DFT results

CHNH surface species on a RuAl(100) slab with aluminum termination
functional: optB88-vdW//rev-vdW-DF2
remark: the same calculation in rev-vdW-DF2 missed its lab check
formation energy (against CH4(g), NH3(g) and H2(g)): 1.00 eV

adsorbed CH3CCHCCH2 on Al/Sc-terminated Al3Sc(111)
functional: r2SCAN+rVV10//rev-vdW-DF2
remark: the same calculation in rev-vdW-DF2 missed its lab check
formation energy (against CH4(g) and H2(g)): 5.39 eV

Cl on O's site in amorphous In-Zn oxide (In:Zn = 1:1), at an O site originally bonded to In at 2.08 Å, In at 2.12 Å, In at 2.15 Å, Fermi level at the conduction band minimum, against ½Cl2 and ½O2
functional: HSE06
remark: a learned potential made the glass; not checked against measurements; one site in one model; may include the glass's own relaxation
formation energy (charge -1): 2.43 eV

Rh(cod)Cp adsorbed on Rh(111) precovered with 3.8 NH per nm², 1.57 nm² cell, cod: 1,5-cyclooctadiene
functional: optB88-vdW//rev-vdW-DF2
remark: the same calculation in rev-vdW-DF2 missed its lab check on clean surfaces
formation energy (against Rh(cod)Cp(g)): -1.19 eV

HCOO(ads) on Ir(111)
functional: r2SCAN+rVV10//rev-vdW-DF2
remark: the same calculation in rev-vdW-DF2 missed its lab check
formation energy (against H2O(g), CH4(g) and H2(g)): 1.13 eV

single H2O inserted as an intact molecule or an OH pair into an a-InGaZnO4 model cooled at 3 K/ps, mean over sites beside voids, Fermi level at the conduction band minimum, against water vapour
functional: HSE06 (relaxed in HSE06)
remark: a learned potential made the glass; not checked against measurements, and a related check on crystals missed; without dispersion
formation energy (charge 0, as two hydroxyls): -0.87 eV
formation energy (charge 0, as a whole molecule): -0.25 eV

nitrogen-on-oxygen substitutional defect in amorphous indium-gallium-zinc oxide (In:Ga:Zn molar ratio of 3:1:1), O site, original bond lengths Ga–O 1.86 Å, Zn–O 2.06 Å, In–O 2.34 and 2.48 Å, EF at the CBM, referenced to ½N2 and ½O2
functional: HISS
remark: a learned potential made the glass; not checked against measurements, and a related check on crystals missed; one site in one model
formation energy (charge +1): 5.28 eV
formation energy (charge -1): 3.88 eV

MoO2(NH2)Cl2 adsorbed on Mo/N-terminated β-Mo2N(001)
functional: RPBE//rev-vdW-DF2
remark: the same calculation in rev-vdW-DF2 missed its lab check
formation energy (against Mo(s), HCl(g), NH3(g), H2O(g) and H2(g)): -4.34 eV

adsorbed SiH2F on Si/Ti-terminated Ti5Si3(0001)
functional: r2SCAN+rVV10//rev-vdW-DF2
remark: the same calculation in rev-vdW-DF2 missed its lab check; run without spin, with rev-vdW-DF2's change with spin added; the program warned about an electronic state
formation energy (against HF(g), SiH4(g) and H2(g)): -3.40 eV

Si-terminated TiSi(210) (lattice constants b < c < a) with adsorbed SiBrI
functional: RPBE//rev-vdW-DF2
remark: the same calculation in rev-vdW-DF2 missed its lab check
formation energy (against HBr(g), SiH4(g), HI(g) and H2(g)): -1.82 eV

H* on Mo(110) with 5.3 pre-adsorbed Cl* per nm², surface cell area 1.12 nm²
functional: r2SCAN+rVV10//rev-vdW-DF2
remark: the same calculation in rev-vdW-DF2 missed its lab check on clean surfaces
formation energy (against H2(g)): -0.68 eV
change in adsorption energy from the clean surface (positive if weaker): 0.14 eV

adsorbed Ti(NH2)Cl4 on N/Ti-terminated TiN(100)
functional: RPBE//rev-vdW-DF2
remark: the same calculation in rev-vdW-DF2 missed its lab check
formation energy (against Ti(s), HCl(g), NH3(g) and H2(g)): -6.76 eV

fluorine-on-oxygen substitutional defect in amorphous indium-gallium-zinc oxide (In:Ga:Zn molar ratio of 1:1:2), O position with first-shell Ga at 1.84, 1.88 Å and Zn at 1.97 Å in the undefected host, EF at the CB minimum, (1/2)F2 and (1/2)O2 as energy references
functional: r2SCAN
remark: a learned potential made the glass; not checked against measurements; one site in one model; includes a lasting rearrangement of the glass
formation energy (charge +1): -0.92 eV

adsorbed H atom on Co/Si-terminated CoSi(100) in the presence of preadsorbed Si (15.4 atoms nm⁻²), surface cell area 1.17 nm²
functional: optB88-vdW//rev-vdW-DF2
remark: the same calculation in rev-vdW-DF2 missed its lab check on clean surfaces; the surface itself rearranges; the layer rearranges into a higher form than its reference, and a lower one may exist
formation energy (against H2(g)): -0.47 eV
change in adsorption energy from the clean surface (positive if weaker): -0.28 eV

CH3CHC(CH)CHCHCH adsorbed on Si-terminated CoSi2(111)
functional: r2SCAN+rVV10//rev-vdW-DF2
remark: the same calculation in rev-vdW-DF2 missed its lab check
formation energy (against CH4(g) and H2(g)): 7.40 eV

chlorine-on-oxygen substitutional defect in amorphous indium-gallium-zinc oxide (In:Ga:Zn molar ratio of 1:3:6), O site, original bond lengths 1.84 Å (Ga) and 1.99, 2.01, 2.07 Å (Zn), Fermi energy at the CBM, relative to ½Cl2 and ½O2
functional: HSE06 (relaxed in HSE06)
remark: a learned potential made the glass; not checked against measurements; one site in one model
formation energy (charge +1): 1.90 eV
formation energy (charge -1): 3.10 eV